Calculated properties

According to r2SCAN-D4//ωB97X-D3(BJ), the gas-phase dissociative electron attachment e⁻ + GeH3(NHtBu) → GeH3⁻ + NHtBu (remark: not checked against measurements) has a thermochemical threshold energy at 0 K of 1.45 eV.

According to HSE06 on r2SCAN geometries, an In atom (neighbours O at 1.98, 2.08, 2.10 and 2.10 Å; nearest metal Ga at 3.16 Å; 2.65 Å from the defect) at an O vacancy (charge +1; the missing O was bonded to 2 In and 2 Ga; nearest metals In at 2.0 Å, Ga at 2.1 Å, Ga at 2.3 Å, In at 2.6 Å and Zn at 2.9 Å) in a-InGaZnO4 (remark: not checked against measurements; a learned potential made the glass; it may ionize in a larger cell; this method's Ga and In couplings were 30 to 70% too small in two measured radicals; the isotropic part lacks core polarization; this form is never the stable one in HSE06) has an isotropic ¹¹⁵In hyperfine coupling of 185 MHz, a principal ¹¹⁵In hyperfine value (smallest in size) of 180 MHz, a principal ¹¹⁵In hyperfine value (middle in size) of 181 MHz and a principal ¹¹⁵In hyperfine value (largest in size) of 196 MHz.

According to r2SCAN+rVV10, the band of the twist of NH2 bonded to two Si (mixed with the Mo-N stretch of N bonded to Mo and Si; Si-N stretch of N bonded to Mo and Si; the lower in wavenumber of 2 such; one mode per cell) at the reacting site after the step N-H* + MoF6 → N-MoF5* + HF on (0001) surface of β-Si3N4 bearing 6.0 NH2 and 6.0 NH per square nanometer (1.5 nm² cell) (remark: such values missed their lab check in r2SCAN+rVV10; the product may have lower forms) has a harmonic wavenumber of 1105 cm-1.

According to HSE06//r2SCAN+rVV10, the removal of one surface atom as SiF4(g) on α-cristobalite SiO2(101) with 4.9 F per nm², after replacing 0.6 O per nm² by 2 F each (1.63 nm² cell) (remark: not checked against measurements; an upper bound) has a removal energy (at the easiest site found, with any ligands taken from the surface) of 4.59 eV.

According to optB88-vdW//rev-vdW-DF2, IrF6 on Si-precovered Ir(111) (7.8 Si/nm²) (1.03 nm² cell) (remark: the same calculation in rev-vdW-DF2 missed its lab check on clean surfaces; the surface itself rearranges; an adsorbed state may be short-lived; it may split as it lands) has an adsorption energy (negative if bound) of -4.72 eV.

According to PBEsol + Kubo-Greenwood, randomly placed Si vacancies in WSi2 (space group I4/mmm) (3.2 per 100 lattice sites, or 5% of the Si sites, atoms at rest, averaged over directions) (remark: not checked against measurements; the host has few or slow carriers, so it may be off severalfold) has a residual resistivity of 99.0 μΩ cm and a residual resistivity per defect concentration of 31 μΩ cm per % of sites.

According to PBEsol, the type A step (close-packed edge, {100}-type riser) between (111) terraces of cobalt disilicide (fluorite structure, unreconstructed, terrace ending in a whole Si-Co-Si layer, one layer high, from the vicinal (113) surface with terraces 5.4 Å wide, lowest-energy edge termination in PBEsol at midway chemical potentials, whose least coordinated atom is Si with 5 neighbours, with 1 more Si atom per period than the crystal and its terraces would have) has a lowering of the step energy by relaxation (per period) of 66 meV, a number of missing neighbours per period (within 2.76 Å, beyond the terraces') of 2.67, a step period of 3.76 Å and a step height of 3.07 Å.

According to detailed balance with unit sticking on r2SCAN+rVV10//rev-vdW-DF2, surface-bound SiH3CH3 on silicon-terminated NbSi2(10-12) (remark: the same calculation in rev-vdW-DF2 missed its lab check on binding energies) has a log10 of the desorption rate constant in s⁻¹ (200 °C) of 7.2, a log10 of the desorption rate constant in s⁻¹ (300 °C) of 8.8 and a log10 of the desorption rate constant in s⁻¹ (400 °C) of 10.0.

At the r2SCAN on r2SCAN+rVV10 geometries level, a C atom (bonded to 3 H and C) of intact adsorbed EtOH on bare AlN(10-10) surface (coverage 1.08 per nm²) (remark: at best metastable, as a reacted form is lower) shows a Bader charge of C (ground state) of -0.02 e, a Bader charge of C (with the core hole, counting its charge) of -1.12 e and an adsorbate's gain of Bader electrons with the core hole (which overstates the charge transfer) of 0.13.

At the RPBE on rescaled rev-vdW-DF2 geometries level, Sn in place of one Rh atom 2.2 Å below the Rh(111) surface (remark: the same calculation in rev-vdW-DF2 missed its lab check on pure metals) shows a substitution energy (Sn taken from solid α-Sn, Rh returned to solid Rh) of -0.64 eV and a segregation energy (from the like site 4.3 Å deep, negative if this site is favored) of -0.24 eV.

At the PBEsol level, charge-compensated In-doped HfO2, space group Pbcn (No. 60), 18.8% cation-site doping, 4.69% of O sites vacant (stress-free, one quasi-random Hf26In6O61 cell) (remark: not checked against measurements) shows a shortest edge of the pseudocubic cell of 4.950 Å, a middle edge of the pseudocubic cell of 5.228 Å and a longest edge of the pseudocubic cell of 5.666 Å.

At the CCSD(T)//ωB97X-D3(BJ) level, the gas-phase dissociative ionization e⁻ + BH2(CF3) → BH(CF3)⁺ + H + 2 e⁻ (remark: not checked against measurements) shows a thermochemical threshold energy at 0 K of 13.43 eV.

According to r2SCAN+rVV10, the reaction hexyne → C6H9* + H* (by C-H scission; hexyne = 3-hexyne) on bare Co(0001) (0.84 nm² cell) has a C-H distance at the transition state (a bond that the reaction breaks) of 1.59 Å, a lower bound on the transition state's imaginary frequency of 973 cm-1 and a zero-point correction to the transition-state energy (relative to the separated reactants) of -0.18 eV.

At the r2SCAN on r2SCAN+rVV10 geometries level, an O atom (in C5O5W; bonded to C; one of 5 alike) of reacted W(CO)6 (split into C5O5W (on Cu) and CO (on Cu)) on Cu(111) (clean surface) (coverage 1.14 per nm²) (remark: other products may be lower) shows a Bader charge of O (ground state) of -1.11 e and a range of the initial-state O 1s shifts over the like atoms (highest less lowest) of 0.14 eV.

According to r2SCAN+rVV10, B2H6 adsorbed on amorphous Al2O3 with 7.2 F per nm² (coverage 0.90 per nm², intact) (remark: one small patch, and a learned potential made the glass; the surface is metastable, as it has a lower form) has a shortest bond from adsorbate H to surface Al of 1.99 Å and a largest change in B-H bond length on adsorption of 0.034 Å.

At the HSE06 level, an Y substitutional on Mo in 2H-molybdenum disulfide (remark: not checked against measurements) shows a transition level above valence band (-1/-2) of 0.88 eV and a transition level below conduction band (-1/-2) of 0.57 eV.